DFT results

| Crystal | Symmetry | Case | Theory | Remark | Result |
|---|---|---|---|---|---|
| InAl3PAs3 | P3m1 | neutral As vacancy (site 1 of 6), 48-atom cell | DFT (r2SCAN) | - | mean outward displacement of first-shell atoms from the defect site -0.353 Å; displacement d_max of the most displaced host atom 1.128 Å |
| (100) FrTl₂Cl₃ surface | I4/mmm, No. 139 | film 9.4 angstroms in thickness | hybrid DFT (HSE06) | - | E_vac − E_CBM 1.6 eV |
| Zr3GeO8 | I-42m | Pb substituting for Ge, 1 in 4 | MACE-MPA-0 (machine-learned potential) | - | ΔE_sub 3.6 eV |
| (100) Rb₂NiH₄ surface | I4/mmm, No. 139 | film 11.7 angstroms in thickness | GAM | - | E_vac − E_CBM 1.9 eV |
| Cd₂GeAs₄ | Pnma, No. 62 | Al-on-As substitution (Al_As) (3-fold site), site fraction 1/16 | DFT (PBEsol) | doubtful: the k-points may have missed a band edge, or a crossing of bands | calculated largest spacing between adjacent energy levels near the Fermi level 0.227 eV; calculated E_LUMO − E_HOMO 0.227 eV |
| (100) Ag₂SiS₃ surface | Cmc2₁, No. 36 | film 17.1 angstroms in thickness | DFT (LDA) | - | ionization potential 5.9 eV |
| (110) Cr₃CN surface | Cmcm, No. 63 | film 7.9 angstroms in thickness | HISS | - | work function 3.6 eV |
| Ga₄GeSb₂Te | I4̄2m, No. 121 | Bi-on-Sb substitution (Bi_Sb), site fraction 1/10 | DFT (r2SCAN) | - | unit-cell parameter a 6.058 Å; c lattice constant 12.13 Å; average distance from the dopant site to its 4 nearest neighbors 2.708 Å; per-atom volume change ΔV/V0 0.532 % |